Calculated properties

compound	symmetry	system	functional	result
monoclinic K2NbO6Ta	Pm	neutral point defect Va_{O} (site 4 of 5), supercell of 30 atoms	PBEsol	mean outward shift of the defect site's first shell of neighbours 0.165 Å; largest shift of a host atom 0.206 Å
GeSe	-	sheet	HSE06@PBE	electron affinity 3.20 eV
monoclinic GaInN2	Cm	point defect Cd_{Ga} (site 1 of 3), with 16.7% cadmium	PBEsol	lattice constant a 12.54 Å; lattice constant b 3.379 Å; lattice constant c 8.051 Å; mean distance from the doped site to its 4 nearest neighbours 2.204 Å; change in volume per atom 2.785 %
tetragonal CdMg6O8Zn	P4/mmm	-	HSE06@PBE	computed widest gap near the Fermi level 2.888 eV; computed gap between filled and empty levels 2.888 eV